crystal & space group & case & functional & remark & result \\
\hline
Ta3W4Mo2 & No. 164 & - & r2SCAN meta-GGA & - & cell length a 4.536 Å; unit-cell parameter c 8.289 Å \\
CuIn4MnSe8 & R3m & neutral In vacancy (4-fold site), 28-atom cell, from the pure elements & DFT (PBEsol) & - & energy of formation 2.00 eV \\
Ti2Nb2CN3(110) surface & No. 99 & 4.3 Å film & HSE06 hybrid DFT & - & density of electronic states g(E) within roughly 0.2 eV on either side of the Fermi level 0.472 states/eV per atom \\
orthorhombic magnesium germanium nitride & - & Si_Ge, 1 in 8 & SCAN+rVV10 & doubtful: it includes the strain energy of another functional's geometry & energy of substitution -2.54 eV \\
GaVO4 & Cmcm & (110) surface, 9.2 Å film & HSE03 & - & calculated band gap 1.54 eV \\
Hf7NbRh2Zn2 & I4/mmm & far pair & PET-OMAD-S (machine-learned potential) & - & E_int of the pair (< 0 for attraction) -0.011 eV \\
CoGe (cobalt monogermanide) & No. 62 & (001) surface, 9.1 Å film & r2SCAN+rVV10 & - & surface energy σ 2.30 J/m2 \\
Ti2Se3(11-20) surface & No. 167 & 12.5 Å film & DFT (PBEsol) & - & density of electronic states g(E) within roughly 0.2 eV on either side of the Fermi level 0.786 states/eV per atom \\
FeAs4(001) surface & No. 12 & 13.9 Å film & PBEsol+DMFT & - & highest long-lived on-site d-electron moment in the paramagnetic (PM) phase 0.214 μ_B; instantaneous d-shell moment (maximum over sites) 1.647 μ_B; quasiparticle mass enhancement 1/Z 1.200 \\
Ti3TaCoAl5 & No. 99 & - & DFT (PBEsol) & - & heat of formation -0.42 eV/atom \\
Mg3YCu8 & No. 8 & V_Cu^{×} (site 4 of 4), 36-atom cell, from the pure elements & DFT-LDA & doubtful: it includes the strain energy of another functional's geometry & energy of formation 1.69 eV \\
MnFe4Al3(110) surface & No. 123 & 6.0 Å film & r2SCAN meta-GGA & doubtful & WF 4.62 eV \\
Hf2Mo4CN5 & C2 & neutral Mo-on-Hf antisite, 36-atom cell & rMS-RPBEl & - & density of electronic states g(E) within roughly 0.4 eV on either side of the Fermi level 0.349 states/eV per atom \\
Y2NiAl8 & No. 123 & V_Al^{×} (site 2 of 3), 33-atom cell & rMS-RPBEl & - & density of electronic states g(E) within roughly 0.4 eV on either side of the Fermi level 0.323 states/eV per atom \\
Al2BiSbO8 & Cmmm & - & r2SCAN meta-GGA & - & hole effective mass (harmonic mean over directions) 1.349 m₀ \\
WTi3C4 & No. 139 & - & TM & - & density of electronic states g(E) within roughly 0.4 eV on either side of the Fermi level 0.292 states/eV per atom \\
Ti5Co2 & No. 2 & - & r2SCAN meta-GGA & - & density of electronic states g(E) within roughly 0.4 eV on either side of the Fermi level 0.871 states/eV per atom \\
SrZrPd2 & No. 123 & V_Pd^{×}, 32-atom cell & OFR2 & - & density of electronic states g(E) within roughly 0.4 eV on either side of the Fermi level 0.642 states/eV per atom \\
AuSb & No. 166 & Sn_Sb, 1 in 14 & r2SCAN meta-GGA & - & energy of substitution -0.16 eV \\
In6P5As(100) surface & No. 5 & 6.3 Å film & HISS & - & E_vac − E_VBM 5.76 eV \\
ScPdAuAg & I-4m2 & neutral H interstitial, 32-atom cell, from the pure elements & DFT (PBEsol) & - & energy of formation 0.00 eV \\
Pb5CdSe6(010) surface & No. 12 & 12.8 Å film & optPBE-vdW & - & E_vac − E_VBM 4.85 eV \\
GaAlNSb & No. 9 & - & LDA (VWN) & doubtful & hole effective mass (harmonic mean over directions) 1.533 m₀ \\
SrCaAg4Ge2S8 & No. 16 & - & evGW0@r2SCAN & - & optical transition energy (median) 6.553 eV \\
LiAgGa2Se4 & No. 82 & V_Ga^{×} (site 2 of 2), 32-atom cell, from the pure elements & PET-OMat-S (machine-learned potential) & - & energy of formation 3.93 eV \\
AgZnInSe3 & Cm & - & r2SCAN meta-GGA & - & heat of formation -0.62 eV/atom \\
AgCd2AlTe4 & No. 121 & - & PET-MAD-S 1.6+D3(BJ) (machine-learned potential) & - & shear modulus (VRH average) 13.63 GPa; Hill Young's modulus EH 37.07 GPa; elastic modulus C11 54.83 GPa; elastic modulus C12 38.98 GPa; elastic modulus C13 38.67 GPa; elastic modulus C33 53.39 GPa \\
Au6CuInSn8 & P-3m1 & - & r2SCAN+SOC & doubtful & density of electronic states g(E) within roughly 0.4 eV on either side of the Fermi level 0.328 states/eV per atom \\
AgBS2 & No. 4 & - & DFT (PBEsol) & - & cell length a 4.361 Å; b-axis length 4.598 Å; unit-cell parameter c 7.133 Å; density 4.260 g/cm^3; avg. NN distance rNN 1.973 Å; lattice angle β of the conventional cell 94.67 deg \\
MoPt2Si3 & No. 26 & Cu_Pt (10-fold site), 1 in 8 & PET-OMat-S (machine-learned potential) & - & energy of substitution 1.31 eV \\
Y3Sc3P2As3Sb & No. 8 & - & WC & doubtful: it includes the strain energy of another functional's geometry & energy of mixing ΔE_mix (reference states: Sc6P2As3Sb and Y6P2As3Sb, both in space group C2/m) 24.67 meV atom⁻¹ \\
LaHfRh2 & No. 123 & V_Hf^{×}, 32-atom cell, from the pure elements & r2SCAN+D3(BJ)-ATM & - & energy of formation 3.77 eV \\